## Ti2HfMoC4(010) surface (C2/m, #12), film 7.7 angstroms in thickness
r2SCAN results
vacuum work function: 3.75 eV

## Co2NiCu (P3m1, #156), neutral Ni-on-Cu antisite (NiCu), vs. pure elements, 36 atoms/cell
MACE-MPA-0 (machine-learned potential) results
ΔEf: -0.05 eV

## Ca2Ni3ZnSi4 (P-4m2)
r2SCAN results
density of states N(E) averaged over approximately EF ± 0.4 eV: 0.422 states/eV per atom

## MgZnO2(100) surface (Pna21, #33), film 8.5 angstroms in thickness
PBEsol results
γ_surf: 1.20 J/m2

## MgBi2Te4, substitutional Pb on the Bi site (PbBi) in a sheet, substituted fraction x = 1/8
SG4 results
remark: doubtful
vacuum work function: 5.06 eV

## CaMg2Cu4(100) surface (I4/mmm, #139), film 13.1 angstroms in thickness
LDA results
density of states N(E) averaged over approximately EF ± 0.2 eV: 0.423 states/eV per atom

## platinum monosilicide (PtSi) (I4/mcm, #140), (100) facet, film 8.2 angstroms in thickness
MS-PBEl results
remark: doubtful: it includes the strain energy of another functional's geometry
γ_surf: 1.23 J/m2

## GaAl5P6 (R3, #146), substitutional Pb on the Al site (PbAl) (site 2 of 3), substituted fraction x = 1/20
r2SCAN+rVV10 results
remark: doubtful: the moment doesn't fit the electron count, so bands are partly filled on this k-mesh
net magnetic moment of the simulation cell (spin only): 0.775 μB
largest atomic spin magnetic moment: 0.082 μB

## Ni3Sn-type Ti3In, substitutional Al on the Ti site (AlTi), substituted fraction x = 1/18
r2SCAN results
unit-cell parameter a: 5.915 angstrom
c-axis length: 4.769 angstrom
average nearest-neighbor distance at the 12-coordinate dopant site: 2.933 angstrom
volumetric strain based on volume per atom: -0.222 %

## CrCu8 (I4/mmm), (001) surface, 3.6 Å film
r2SCAN results
average nearest-neighbor distance: 2.457 angstrom
extent of the slab's atomic coordinates along the surface normal: 2.223 angstrom
closest atom–atom distance: 2.437 angstrom

## MnSn(10-11) surface (P6/mmm, #191), film 10.6 angstroms in thickness
optB86b-vdW results
vacuum work function: 4.50 eV

## TiSnTaS6 (Cm, #8), neutral S vacancy (VS) (next to 1 Ta and 2 Ti), 27-atom supercell
v2-sregTM results
density of states N(E) averaged over approximately EF ± 0.4 eV: 0.387 states/eV per atom

## BaCaCdSb2(100) surface (Cmc21, #36), film 9.4 angstroms in thickness
HSE12s results
ionisation energy: 3.98 eV

## scheelite zirconium orthogermanate
HSE06 results
calculated largest gap near EF: 5.801 eV
calculated highest occupied to lowest unoccupied eigenvalue gap: 5.801 eV

## SrAu2SnS4(010) surface (I222, #23), film 7.6 angstroms in thickness
r2SCAN results
calculated minimum direct band gap: 1.948 eV

## Ti6Cr2C3N5 (P1, #1), substitutional P on the N site (PN) (site 4 of 5), substituted fraction x = 1/10
r2SCAN results
density of states N(E) averaged over approximately EF ± 0.4 eV: 0.272 states/eV per atom
spin polarization near EF: -21.79 %
net magnetic moment of the simulation cell (spin only): 8.184 μB
largest atomic spin magnetic moment: 2.304 μB

## BaPdCuSi(11-20) surface (R3m, #160), film 4.2 angstroms in thickness
MS1 results
density of states N(E) averaged over approximately EF ± 0.2 eV: 0.594 states/eV per atom

## LiMgPtSb(110) surface (F-43m, #216), film 4.6 angstroms in thickness
r2SCAN results
vacuum work function: 3.47 eV

## Sr2HfS4 (Pbam), (100) surface, 14.6 Å film
HSE12s+SOC results
remark: doubtful: it includes the strain energy of another functional's geometry
γ_surf: 0.86 J/m2

## Ca4BiTe2I(100) surface (I4/mmm, #139), film 9.5 angstroms in thickness
PBEsol results
electron affinity (EA): 2.89 eV

## Mn2Pt6Ni (Fmmm), (001) surface, 17.4 Å film
HSE06 results
remark: not the ground state
density of states N(E) averaged over approximately EF ± 0.2 eV: 0.357 states/eV per atom
spin polarization near EF: 0.71 %
largest atomic spin magnetic moment: 4.406 μB

## NiTeS2(11-20) surface (R-3m, #166), film 5.1 angstroms in thickness
r2SCAN-L results
density of states N(E) averaged over approximately EF ± 0.2 eV: 0.575 states/eV per atom

## CaLa2Ag2Al7 (R3m, #160)
PET-OMAD-S (machine-learned potential) results
E_f: -0.38 eV per atom

## Fe3C-type Pt3Si(001) surface, film 5.5 angstroms in thickness
PBEsol results
vacuum work function: 5.26 eV

## CsGaSe2(100) surface (C2/c, #15), film 10.5 angstroms in thickness
vdW-DF3-opt2 results
ionisation energy: 4.91 eV

## InGa3Al2N4P2 (C2, #5)
SevenNet-l3i5 (machine-learned potential) results
longitudinal sound speed in the polycrystalline material: 5.992 km/s
polycrystalline transverse sound velocity: 3.067 km/s
θD from elastic constants: 417.1 K

## BaAlGaB2O7 (R3, #146)
PBEsol results
cell volume per atom: 15.2 Å3/atom

## RhTe6I3 (R-3c, #167)
MN12-SX results
calculated largest gap near EF: 1.575 eV
calculated highest occupied to lowest unoccupied eigenvalue gap: 1.575 eV

## Nb2WSi2 (P4/mbm), (100) surface, 9.8 Å film
HSE12s results
vacuum work function: 4.45 eV

## Fe2CoPdNi2, (100) thin film, thickness ≈ 11 Å, indices referred to the ordered cell
PBEsol results
vacuum work function: 4.40 eV

## ZrCoGe (Pnma)
PBEsol results
E_f: -0.79 eV per atom

## RhAuIn4(101) surface (P4/mmm, #123), film 7.4 angstroms in thickness
BLYP results
remark: doubtful: it includes the strain energy of another functional's geometry
γ_surf: 0.35 J/m2